{"compound": "BaYCuSe3", "space_group": "P21/m", "system": "(010) surface, 4.1 Å film", "method": "HSE06", "calculated minimum direct band gap [eV]": 2.933}